gas-phase dissociative electron attachment e⁻ + PHMe2 → PHMe⁻ + CH3 by CCSD(T)//ωB97X-D3(BJ) (remark: not checked against measurements) → thermochemical onset at 0 K 2.17 eV
non-crystalline SiO$_{2}$ with 4.1 surface OH groups per square nanometer, reaction [C4H12NSi]* + Ru(C6H6)(chd) → [C4H12NSi]Ru(C6H6)* + chd (Ru(C6H6)(chd) = (benzene)(1,3-cyclohexadiene)ruthenium) at a full inhibitor layer of bis(dimethylamino)dimethylsilane (bound by SiMe2(NMe2)2 + H* → SiC4H12N* + C2H7N; 2.1 per nm²), 1.45 nm² cell, gas at 10 Pa by transition-state theory on ωB97M-V//r²SCAN+rVV10 (remark: not checked against measurements; from a constrained structure, not a true saddle; one patch of a glass that a learned potential made; the separated products may be too high; the slab has a lower form; the true top may be higher; with estimated vibrations) → log₁₀ of the net reaction rate per surface site (s⁻¹) at 150 °C, side reactions ignored -30.7, log₁₀ of the net reaction rate per surface site (s⁻¹) at 250 °C, side reactions ignored -25.2, log₁₀ of the net reaction rate per surface site (s⁻¹) at 350 °C, side reactions ignored -21.3
disordered RuO2 layer on Ru(0001), with 3.8 OH per nm² (a model of ruthenium's native oxide), reaction Ru(tmm)(CO)3 → Ru(tmm)(CO)2* + CO (Ru(tmm)(CO)3 = tricarbonyl(trimethylenemethane)ruthenium) at a full inhibitor layer of bis(dimethylamino)dimethylsilane (bound by SiMe2(NMe2)2 + H* → SiC4H12N* + C2H7N; 1.9 per nm²), 1.57 nm² cell by optB88-vdW//r²SCAN+rVV10 (remark: not checked against measurements; a spectator ligand has slipped on or left its metal; from a constrained structure, not a true saddle; its electronic state is in doubt; one patch of a glass that a learned potential made; the constraint may raise the top; the true top may be higher) → TS energy relative to separated reactants 2.07 eV, activation barrier from the adsorbed state 2.81 eV, E$_{TS}$(inhibited) − E$_{TS}$(uninhibited), each at its best site 1.78 eV
H-covered Si(001)-2×1, with one P atom just under the site, reaction Si3H8(g) + H* → SiH3* + Si2H6(g) (exchange with a surface group; the molecule's Si atom gives one of its own H atoms to the leaving group, and takes the surface's) at a surface Si atom, 2.36 nm² cell by transition-state theory on r²SCAN+rVV10 (remark: not checked against measurements; its electronic state is in doubt; other bonds change too) → log₁₀ of the first-order rate constant for reaction from the adsorbed state, in s⁻¹, at 800 °C 6.4, log₁₀ of the first-order rate constant for reaction from the adsorbed state, in s⁻¹, at 1000 °C 7.6
a shorted capacitor of wurtzite Al0.67Sc0.33N (0001) between Ti-ended TiN(111) electrodes, 8 cation planes thick, ordered alloy with zigzag chains of the rarer cation, rock-salt TiN strained to fit the film, abrupt single-domain model, with 1/3 N removed for each outermost cation at its top interface, polarized toward the top interface by PBEsol with a finer k-mesh on r²SCAN+rVV10 geometries (remark: not checked against measurements; the electrode is strained by up to 5.6%; includes any change in the interface's reconstruction) → energy change from the stoichiometric interface (relative to N2 at 0 K, uncorrected) 3.03 eV per N removed
Mo(110)-(2×1) with 0.5 ML of O in threefold hollow sites, C atom (in C2H6N; bonded to 3 H and N; one of 2 alike) of reacted HfCp(NMe2)3 (split into C9H17HfN2 (on Mo and O) and C2H6N (on Mo)), coverage 0.89 per nm² by r²SCAN on r²SCAN+rVV10 geometries (remark: other products may be lower) → Bader effective charge of carbon in the ground state 0.28 e, QTAIM charge of C in the presence of the core hole, including the hole's charge -0.78 e, adsorbate Bader electron gain in the core-hole state (overstates charge transfer) 0.52, initial-state C 1s CLS range over like atoms (max − min) 0.19 eV
F-43m 3C-SiC with Sb impurities filling 6.25% of the C sites (N_Sb = 3.0×10²¹ cm⁻³), periodic array of neutral dopants, at the undoped r2SCAN lattice, no spin-orbit coupling by r2SCAN meta-GGA (remark: the same calculation in HSE06 missed its lab check) → calculated carrier-induced bandgap shift at matched electron density (undoped host, uniform neutralising background) -0.027 eV, Drude effective mass of the pure host with as many conduction electrons on a homogeneous positive background 0.411 m_e, unscreened ω$_{p}$ of the jellium-compensated pristine host at equal electron concentration 3.18 eV
Li + Cu system (two neutral atoms in free space), lowest electronic state found, relative to the separate atoms by scalar-relativistic MP2 (remark: not checked against measurements) → energy relative to the separated atoms at R = 0.07 Å 10676.9 eV, energy relative to the separated atoms at R = 0.1 Å 6259.7 eV, energy relative to the separated atoms at R = 0.125 Å 4376.2 eV, energy relative to the separated atoms at R = 0.15 Å 3200.4 eV, energy relative to the separated atoms at R = 0.2 Å 1842.3 eV, energy relative to the separated atoms at R = 0.25 Å 1129.4 eV